Relaxed structures from a DFT study of the reaction C2H5* + H* → C2H6(g) (recombinative desorption) at two top atoms that face each other across a trough (Ga-C2H5 and N-H) on otherwise clean GaN(10-10)

They can include metastable forms and reference structures, such as a clean host or a free molecule. Learned potentials proposed many of the starting structures, and made any amorphous part.

A slab (C2Ga48H22N48), relaxed in r2SCAN+rVV10 with the first 48 atoms held:
120
Lattice="12.7076 0 0 0 10.3482 0 0 0 25" pbc="T T F"
H 0 4.658 6
H 3.177 4.658 6
H 6.354 4.658 6
H 9.531 4.658 6
H 0 9.832 6
H 3.177 9.832 6
H 6.354 9.832 6
H 9.531 9.832 6
H 0 2.281 6.529
H 3.177 2.281 6.529
H 6.354 2.281 6.529
H 9.531 2.281 6.529
H 0 7.455 6.529
H 3.177 7.455 6.529
H 6.354 7.455 6.529
H 9.531 7.455 6.529
Ga 0 0 7.483
Ga 3.177 0 7.483
Ga 6.354 0 7.483
Ga 9.531 0 7.483
N 0 1.949 7.483
N 3.177 1.949 7.483
N 6.354 1.949 7.483
N 9.531 1.949 7.483
Ga 0 5.174 7.483
Ga 3.177 5.174 7.483
Ga 6.354 5.174 7.483
Ga 9.531 5.174 7.483
N 0 7.123 7.483
N 3.177 7.123 7.483
N 6.354 7.123 7.483
N 9.531 7.123 7.483
Ga 1.589 2.587 8.4
Ga 4.765 2.587 8.4
Ga 7.942 2.587 8.4
Ga 11.119 2.587 8.4
N 1.589 4.536 8.4
N 4.765 4.536 8.4
N 7.942 4.536 8.4
N 11.119 4.536 8.4
Ga 1.589 7.761 8.4
Ga 4.765 7.761 8.4
Ga 7.942 7.761 8.4
Ga 11.119 7.761 8.4
N 1.589 9.71 8.4
N 4.765 9.71 8.4
N 7.942 9.71 8.4
N 11.119 9.71 8.4
N 1.601 1.928 10.225
N 4.765 1.925 10.216
N 7.93 1.928 10.225
N 11.119 1.923 10.222
Ga 1.588 5.125 10.244
Ga 4.765 5.125 10.243
Ga 7.943 5.125 10.244
Ga 11.119 5.129 10.246
N 1.584 7.097 10.218
N 4.765 7.098 10.218
N 7.947 7.097 10.218
N 11.119 7.098 10.22
Ga 1.588 10.319 10.244
Ga 4.765 10.324 10.234
Ga 7.943 10.319 10.244
Ga 11.119 10.31 10.249
Ga 0.007 2.582 11.109
Ga 9.524 2.582 11.109
N 3.175 4.525 11.148
N 6.356 4.525 11.147
Ga 3.172 7.752 11.089
Ga 6.359 7.752 11.089
Ga 9.533 7.762 11.104
Ga 12.706 7.762 11.104
Ga 3.204 2.589 11.153
Ga 6.327 2.589 11.152
N -0.001 4.52 11.161
N 9.532 4.52 11.161
N 0.005 9.698 11.171
N 3.191 9.69 11.173
N 6.339 9.69 11.173
N 9.526 9.697 11.171
Ga 3.122 0.012 13.032
Ga 6.409 0.012 13.031
N 3.2 1.925 13.003
N 6.331 1.925 13.002
N 9.532 1.904 13.003
N 12.706 1.904 13.004
N -0.001 7.077 12.994
N 3.159 7.071 12.979
N 6.372 7.071 12.978
N 9.532 7.077 12.994
Ga 0.005 5.125 13.084
Ga 3.198 5.087 13.071
Ga 6.332 5.087 13.071
Ga 9.526 5.124 13.084
Ga 9.534 10.312 13.1
Ga 12.705 10.311 13.1
Ga 1.606 2.719 13.632
Ga 7.925 2.718 13.631
Ga 11.119 2.73 13.637
Ga 4.765 7.765 13.608
Ga 1.581 7.897 13.627
Ga 7.95 7.897 13.626
Ga 11.119 7.892 13.635
N 1.591 4.513 13.881
N 4.765 4.533 13.879
N 7.939 4.513 13.881
N 11.119 4.521 13.889
N 4.766 9.637 13.875
N 1.599 9.687 13.907
N 7.932 9.687 13.907
N 11.119 9.682 13.902
Ga 4.765 2.658 14.08
H 4.766 9.924 14.854
C 4.778 1.882 15.906
H 3.907 1.226 16.038
H 5.666 1.245 16.023
H 3.885 3.598 16.903
H 5.633 3.638 16.868
C 4.776 2.971 16.982
H 4.805 2.554 17.992
